Mg-substituted polar orthorhombic HfO$_{2}$ with Mg on 3.12% of cation sites and 1.56% of the O sites vacant to compensate it, (001) film, -2% biaxial strain, one Hf$_{31}$MgO$_{63}$ SQS by HSE06 on r2SCAN+rVV10 geometries (remark: not checked against measurements) -> calculated band-gap energy (counting any defect levels) 5.4 eV
gadolinium-doped wurtzite GaN (8.33% of cation sites), film orientation (0001), +2% biaxial strain, single quasi-random Ga$_{44}$Gd$_{4}$N$_{48}$ supercell, lowest unconstrained path located for switching 48 formula units by HSE06 on r2SCAN+rVV10 geometries (remark: 4f levels left out) -> calculated band-gap energy (at the transition state) 2.7 eV
rutile TiO2 with 1 Al for Ti and 1 Ta for Ti in 8 formula units, lowest arrangement found, (110) film clamped to the lattice of SnO2, space group Cm by HSE06 on r2SCAN+rVV10 geometries (remark: not checked against measurements; functionals give different space groups; for one orientation of the dopants) -> calculated band-gap energy 3.6 eV
wurtzite AlN with 25% Zn and 12.5% V on the cation sublattice, relaxed lattice parameters and positions (zero stress), one Al$_{30}$Zn$_{12}$V$_{6}$N$_{48}$ SQS, no configurational averaging by PBEsol (remark: the same calculation in HSE06 missed its lab check) -> calculated band-gap energy (counting any defect levels) 0.1 eV
polar orthorhombic (Pca21) ZrO2 with Sc on 6.25% of the cation sites, compensating vacancies on 1.56% of the O sites and uncompensated vacancies on 1.56% of the O sites, stress-free, one quasi-random Zr30Sc2O62 cell, uniform polarization reversal with the polar and spacer layers swapping roles by HSE06 on r2SCAN+rVV10 geometries -> calculated band-gap energy (at the transition state) 2.1 eV
polar orthorhombic (Pca21) ZrO2 with Ti on 6.25% of the cation sites, stress-free, one quasi-random Zr30Ti2O64 cell, uniform polarization reversal through the tetragonal structure by HSE06 on r2SCAN+rVV10 geometries -> calculated band-gap energy (at the transition state) 4.8 eV
yttrium-doped wurtzite GaN (33.3% of cation sites), (0001) thin film, in-plane biaxial strain -3%, one Ga$_{32}$Y$_{16}$N$_{48}$ quasirandom supercell, homogeneous ferroelectric switching along the path through the planar h-BN-like configuration by HSE06 on r2SCAN+rVV10 geometries -> calculated band-gap energy (at the transition state) 2.4 eV
TiO$_{2}$ (anatase, 8 f.u.) with La on 1 of the Ti sites and Cl on 1 of the O sites, lowest-energy configuration in the search, zero-stress geometry, symmetry Cm by DD-PBE0 on r2SCAN+rVV10 geometries (remark: not checked against measurements; the anatase cell is partly reconstructed; its symmetry isn't settled) -> calculated band-gap energy 4.0 eV
cerium-doped ZrO$_{2}$ in the polar Pca2_1 phase, Ce on 6.25% of cation sites, (001) film, -1% biaxial strain, one Zr$_{30}$Ce$_{2}$O$_{64}$ SQS by PBEsol (remark: not checked against measurements) -> calculated band-gap energy (counting any defect levels) 2.1 eV
La,Ga-codoped t-Hf$_{0.5}$Zr$_{0.5}$O$_{2}$ (P42/nmc) with 3.12% La and 3.12% Ga on the cation sublattice and 1.56% of O sites vacant for charge compensation, relaxed lattice parameters and positions (zero stress), one Hf$_{15}$Zr$_{15}$LaGaO$_{63}$ SQS, no configurational averaging by PBEsol (remark: not checked against measurements) -> calculated band-gap energy (counting any defect levels) 4.1 eV
wurtzite Al$_{0.75}$Sc$_{0.25}$N with 8.33% Mg and 8.33% Zr on the cation sublattice, relaxed lattice parameters and positions (zero stress), one Al$_{28}$Sc$_{12}$Zr$_{4}$Mg$_{4}$N$_{48}$ SQS, no configurational averaging by LDA (remark: the same calculation in HSE06 missed its lab check) -> calculated band-gap energy (counting any defect levels) 2.2 eV
Ni-substituted polar orthorhombic Hf$_{0.5}$Zr$_{0.5}$O$_{2}$ with Ni on 6.25% of cation sites and 3.12% of the O sites vacant to compensate it, relaxed lattice parameters and positions (zero stress), one Hf$_{15}$Zr$_{15}$Ni$_{2}$O$_{62}$ SQS, no configurational averaging by HSE06 on r2SCAN+rVV10 geometries (remark: not checked against measurements) -> calculated band-gap energy (counting any defect levels) 4.5 eV